Computed values

Ru(CH3C(O)CHC(CH2)O)(acac) dissociation to Ru(acac) + CH3C(O)CHC(CH2)O (all species adsorbed on Ru(10-15)), acac: acetylacetonate / optB88-vdW//rev-vdW-DF2 (remark: this method puts whole depositions too far uphill) / reaction energy for separately adsorbed reactants and products: -0.17 eV
the reaction Mo((CH3)3CN)2(N(CH3)2)2* + H* → Mo((CH3)3CN)2(N(CH3)2)* + HN(CH3)2* on Mo(321) / r²SCAN+rVV10//rev-vdW-DF2 (remark: this method puts whole depositions too far uphill) / reaction energy for separately adsorbed reactants and products: -1.32 eV